Simulation summary

compound & functional & distance to the closest Cu atom at the energetically most favorable site [Å] & height above the topmost atom of the clean surface at the most stable adsorption site [Å] & Bader charge at the lowest-energy site [e] & absolute value of the Hirshfeld-projected spin moment on the adatom, most stable site [Bohr magnetons] \\
\hline
one Ru adatom on strained Cu(100) (εxx = εyy = +1.5%) & r2SCAN+rVV10 & 2.43 & 1.56 & -0.04 & 2.24 \\